Computed values

crystal	symmetry	case	functional	remark	result
Si(100)(2×1) with 0.5 ML OH and 0.5 ML H paired on each dimer, with OH confined to one side of the row	-	C atom (bonded to 3 H and O; one of 4 alike) of intact adsorbed Ti(OMe)4, adsorption density 0.85 nm⁻²	r²SCAN ΔSCF on r²SCAN+rVV10 geometries	not checked against measurements; the surface is metastable, as it has a lower form; at best metastable, as a reacted form is lower	core-level C 1s binding-energy shift (relative to C bonded to 3 H and O in gaseous Ti(OMe)4) -0.87 eV; initial-state part of the C 1s shift (relative to C bonded to 3 H and O in gaseous Ti(OMe)4) 0.08 eV; final-state (screening) part of the C 1s shift (relative to C bonded to 3 H and O in gaseous Ti(OMe)4) -0.95 eV
isolated Au(ads) at step B (triangular microfacet) of Co(0001)	-	-	transition-state theory on RPBE	the same calculation in r2SCAN+rVV10 missed its lab check on barriers	rate constant k(25 °C) per path for hops along the step's lower edge 1.2e+06 s⁻¹; rate constant k(100 °C) per path for hops along the step's lower edge 1.9e+07 s⁻¹; rate constant k(250 °C) per path for hops along the step's lower edge 4.5e+08 s⁻¹; rate constant k(400 °C) per path for hops along the step's lower edge 2.5e+09 s⁻¹
InAl3P4	P-43m	Zr on In's site, an ordered alloy	DFT-HSE06	this method missed its lab check on levels	spectral width of the emission at T = 300 K (h⁺ capture, initial q = 0) 0.23 eV
aqueous oxidation of the Si-H bond of Si(OSiH3)2(SiH3)-H (a cluster model of silicon's native oxide) by peracetic acid with HF	-	+3 explicit H2O, [preassociated etchant] = 1 M, stepwise oxidation	ωB97M-V/SMD//B3LYP-D4	this method missed its lab check	gas-phase electronic component of the free-energy barrier at 25 °C 36.3 kJ/mol; continuum solvation term of the activation Gibbs energy ΔG‡ at 25 °C 3.2 kJ/mol; ZPE part of the Gibbs barrier (25 °C) 2.3 kJ/mol; thermal contribution to the activation enthalpy (excluding zero-point energy) at 25 °C -3.7 kJ/mol; entropy term (-TΔS) of the free energy barrier at 25 °C 66.9 kJ/mol
interstitial H near the interface of Al2O3 on Al0.25Ga0.75N(0001)	-	4.8 Å into the amorphous Al2O3 from interface 1, the Ga face, (0001), of Al0.25Ga0.75N against Al2O3, bonded to 1 O at charge +1, bonded to 1 Al at charge -1, Fermi level at the VBM of Al0.25Ga0.75N, against H2 molecules	DFT-r2SCAN	one site in one model; the H stays a proton, with its electrons on the stack's own atoms; not checked against measurements	E_f (q = 0) 2.00 eV
amorphous In-Ga-Zn oxide (In:Ga:Zn = 1:4:1)	-	O atom (bonded to 1 In and 3 Ga; 2.83 Å from the defect) at interstitial H (charge -1; as H on metal; nearest metals Ga at 1.7 Å, Zn at 1.8 Å, Ga at 2.8 Å, Ga at 3.0 Å and Ga at 3.1 Å)	HSE06 on r²SCAN geometries	such values missed their lab check; a learned potential made the glass; usually not the lowest form at this charge	oxygen-17 quadrupolar coupling C_Q 2.55 MHz
H loss from Si2H6* to give SiH3SiH2* and H* on the Si-terminated (110) facet of Mo3Si already carrying 17.0 O adatoms per nm²	-	surface cell area 1.35 nm²	harmonic transition-state theory on optB88-vdW//rev-vdW-DF2	the same calculation in rev-vdW-DF2 missed its lab check on clean surfaces' barriers; the layer has a lower arrangement that the search missed; the barrier may be too high, as the path starts above the reactants' lowest state; the surface itself rearranges; counts from the reactant's rearranged layer; the top may be too high, as its layer is in a higher form than the reactant's; the search may have missed a lower arrangement of the layer; may include a further rebuilding of the surface	log10 of the unblocked reaction probability per gas-surface encounter at 300 °C (no blocking by the layer) -36.4
single Fe adatom on 4H-SiC(0001), with one H on each top Si atom	-	-	transition-state theory on PBEsol with r²SCAN+rVV10's prefactor	the same calculation in r2SCAN+rVV10 missed its lab check on barriers; the search for paths was incomplete; a saddle lies slightly off the traced path	surface-diffusion hop rate per path, lowest-barrier direction, 25 °C 0.00085 s⁻¹; surface-diffusion hop rate per path, lowest-barrier direction, 100 °C 1.4 s⁻¹; surface-diffusion hop rate per path, lowest-barrier direction, 250 °C 6300 s⁻¹; surface-diffusion hop rate per path, lowest-barrier direction, 400 °C 670000 s⁻¹